1. wz-CoO(0001) with 5.7 bridging OH nm⁻², as a model of the native oxide on cobalt, reaction [C5H7O2]* + Hf(NMe2)4 → NMe2* + [C5H7O2]Hf(NMe2)3* (Hf(NMe2)4 = tetrakis(dimethylamido)hafnium) at a full inhibitor layer of acetylacetone (enol) (bound by Hacac + OH* → C5H7O2* + H2O; 2.8 per nm²), 1.40 nm² cell: r2SCAN+rVV10 (remark: an unconfirmed saddle; other bonds change too) q_B(reacting Co, TS) from Bader charge analysis 1.23 e, q_B(reacting O, TS) from Bader charge analysis -1.26 e, q_B(reacting Hf, TS) from Bader charge analysis 2.52 e, q_B(reacting N, TS) from Bader charge analysis -1.18 e
2. Ni/Si-terminated NiSi(111) bearing a Me-amd adlayer, 1.54 nm² cell, Me-amd: N,N'-dimethylacetamidinate: rev-vdW-DF2 (remark: the surface itself rearranges; a forced packing, past saturation) WF at 5.2 per nm² 2.69 eV, adsorbate Bader charge, averaged over the adlayer, at 5.2 adsorbates/nm² -0.74 e
3. gaseous ScI, name: scandium monoiodide: PBE0-D3(BJ)//ωB97X-D3(BJ) (remark: not checked against measurements; probably a little low, as the bonds to iodine come out too short) anion VDE 1.21 eV
4. the gas-phase dissociation MoH2F2⁻ → MoH2F + F⁻: ωB97M-V//ωB97X-D3(BJ) (remark: not checked against measurements; a ground state's spin is unsure) fragmentation energy at 0 K 3.44 eV